Calculated properties

Cs<sub>3</sub>Ho<sub>2</sub>Cl<sub>9</sub> (cesium holmium chloride) [R-3c, rhombohedral], (01-12) slab / r2SCAN+rVV10 / CO adsorption energy with the functional used in this calculation -0.20 eV
HfCu<sub>2</sub>Si<sub>2</sub> (hafnium copper silicide) [Immm, orthorhombic] / DFT (r2SCAN) / E<sub>form</sub> -0.27 eV atom⁻¹
TlSnF<sub>3</sub> (thallium tin fluoride) [R-3, rhombohedral] / optB86b-vdW / E<sub>form</sub> -2.09 eV atom⁻¹
ThOS(001) surface [P4/nmm, tetragonal] / r2SCAN+D4 / surface energy σ 0.71 J m⁻²
Li<sub>4</sub>Be<sub>2</sub>CO<sub>2</sub> [P-3m1, trigonal] / DFT (r2SCAN) / theoretical direct gap E<sub>g</sub>^dir 3.80 eV
Cs<sub>2</sub>HgF<sub>4</sub> (cesium mercury fluoride) [I4/mmm, tetragonal] / rev-vdW-DF2 / theoretical density 5.71 g/cm³ / signed distance to the hull of all other phases (positive above) -6 meV per atom
TlCu3O2 [R-3m] / hybrid DFT (HSE06) / theoretical band gap 0.83 eV
intermetallic Ho<sub>2</sub>Pt [Pnma, orthorhombic] / DFT (r2SCAN) / E<sub>form</sub> -1.07 eV atom⁻¹
intermetallic CuBe<sub>2</sub> [Fd-3m, cubic] / DFT (r2SCAN) / net magnetization 0.00 Bohr magnetons per atom
820 °C-grown Ge with 10^19.84/cm³ Ga doping / VASP (PBEsol with hybrid band edges) / log₁₀ of the hole density in cm⁻³ 19.84 / log₁₀(compensating charge density/cm⁻³) 12.33 / chemical potential excess over saturation -0.480 eV
intermetallic AuBe [Pm-3m, cubic] / DFT-PBE / net magnetization 0.00 Bohr magnetons per atom
Si: the Si(001) surface with 2 C and 1 O added, structure dfe5b7 / our DFT code (PBEsol) / total energy change from the initial state -0.57 eV